First-principles data

Crystal	System	Functional	Remark	Reaction energy for separately adsorbed reactants and products [eV]
BH3* → BH2* + H* on Mo(110) precovered with 6.2 Br/nm²	surface cell area 1.12 nm²	rev-vdW-DF2	not checked against measurements	-0.29